DFT results

rev-vdW-DF2 gives Si interstitial impurity inside a free-standing trigonal-prismatic (2H) MoS2 monolayer a thermodynamically stable charge state with the Fermi level at mid-gap of 0.00 e.
r²SCAN+rVV10 predicts that a vacancy of Se in free-standing monolayer WSe2 (2H) under 2% biaxial compression has a thermodynamically stable charge state with the Fermi level at mid-gap of 0.00 e.
rev-vdW-DF2 predicts that iron atom replacing tungsten in a free-standing 2H-WS2 monolayer has a thermodynamically stable charge state with the Fermi level at mid-gap of 0.00 e.